Q: What does rev-vdW-DF2 give for MoO₂(CH₃)I on Mo(111)?
A: The internal Mo-I bond length of the adsorbate is 3.02 Å and the length of the longest Mo-O bond within the adsorbed species is 2.03 Å.